formula; case; method; remark; upper limit of log10 k∞ (k∞ in s⁻¹) at 200 °C; upper limit of log10 k∞ (k∞ in s⁻¹) at 300 °C; upper limit of log10 k∞ (k∞ in s⁻¹) at 400 °C
the gas-phase reaction [GaF3]2 → 2 GaF3; -; a collision-limit estimate on PBE0-D3(BJ); not checked against measurements; 0.5; 3.6; 5.7
gas-phase reaction ScI → Sc + I; -; a collision-limit estimate on PBE0-D3(BJ); "not checked against measurements; a ground state's spin is unsure"; -18.5; -12.6; -8.5
gas-phase reaction Sn(CH2tBu)Cl3 → SnCl3 + CH2tBu; -; a collision-limit estimate on ωB97M(2)//PBE0-D3(BJ); not checked against measurements; -12.0; -6.4; -2.4
gas-phase reaction TaMe3 → TaMe2 + Me; -; a collision-limit estimate on PBE0-D3(BJ); "not checked against measurements; a ground state's spin is unsure"; -16.9; -10.9; -6.7
gas-phase reaction SiMe3(NCO) → SiMe3 + NCO; -; a collision-limit estimate on ωB97M-V//PBE0-D3(BJ); not checked against measurements; -39.7; -29.5; -22.4
gas-phase reaction Ba(dmap)2 → Ba(dmap) + dmap; dmap: 1-dimethylamino-2-propoxo; a collision-limit estimate on ωB97M-V//PBE0-D3(BJ); not checked against measurements; -27.6; -19.0; -12.9
the gas-phase reaction Co(CO)2(NO)(PH3) → Co(CO)(NO)(PH3) + CO; -; a collision-limit estimate on ωB97M(2)//PBE0-D3(BJ); "not checked against measurements; the functionals disagree widely; far from the other functionals"; -11.5; -6.2; -2.6
gas-phase reaction HfH(OMe)3 → HfH(OMe)2 + OMe; -; a collision-limit estimate on ωB97M-V//PBE0-D3(BJ); not checked against measurements; -37.5; -27.5; -20.5